First-principles data

CdZnSe2 [I-42d], Sb substituting for Se, 1 in 16 by r2SCAN+D4 (remark: doubtful) => total spin moment per cell 0.333 Bohr magnetons, maximum spin magnetic moment on a single atom 0.091 Bohr magnetons
AlSb [#136] by HSE06 => a-axis length 7.517 Å, c lattice constant 4.374 Å, mass density 3.998 g cm⁻³, average nearest-neighbor distance 2.658 Å, shortest interatomic distance 2.658 Å [expt.: AlSb (F-43m): density 4.26 g/cm³ (300 K)]
SrMg2Y [#123] by LDA => N(E) within ~0.4 eV of E_F 0.993 states/eV per atom
graphite (C) [#194] by LDA (remark: doubtful) => imaginary part of the refractive index at 193 nm 0.505
V10Mo [#12] by PBEsol => bulk elastic modulus 204 GPa
ScCo4Al8 [Immm], Hg substituting for Al (next to 5 Al, 4 Co and 1 Sc), 1 in 16 by PBEsol (remark: doubtful: it relaxed to a cell whose proportions differ from the given one's by over 8%) => substitution energy E_sub 1.12 eV
TiTaMo3 [#42], (010)-oriented surface, 9.1 Å film by PBEsol => E_vac − E_F 4.69 eV
Mn3FePt2Ni6 [Pmm2], neutral Ni vacancy (site 3 of 3), 24-atom cell, from the pure elements by r2SCAN => ΔE_f 1.75 eV
Y2Si2O7 [#96] by PBEsol => bulk elastic modulus 155 GPa [expt.: Y2Si2O7 (γ, P21/c): bulk modulus 112 GPa (ceramic)]
BaRh2Zn2 [#139], (100)-oriented surface, 4.5 Å film by r2SCAN => E_vac − E_F 3.40 eV
Na2LiIrCl6 [#146], neutral Cl vacancy (site 1 of 2), 40-atom cell by HSEsol => theoretical maximum gap around the Fermi energy 2.713 eV, theoretical E_gap (HOMO-LUMO) 2.713 eV, total spin moment per cell 1 Bohr magnetons, maximum spin magnetic moment on a single atom 0.703 Bohr magnetons
Mg3ZnSi4N8 [C2] by r2SCAN => theoretical electronic band gap 3.82 eV
Pd2Si [P31m], Ga substituting for Si (site 2 of 2), 1 in 9 by PBEsol => substitution energy E_sub 0.21 eV
Cr2FeGaN [#123] by r2SCAN (remark: doubtful: the cell may not be fully relaxed) => N(E) within ~0.4 eV of E_F 0.741 states/eV per atom, spin polarization near the Fermi level -24.38 %
Ba2InTe4 [P21/m] by r2SCAN => mean shortest distance from Te to any other atom 2.792 Å
UO2F2 [#166], two-dimensional crystal, 4 layers by LDA+SOC => IP 8.84 eV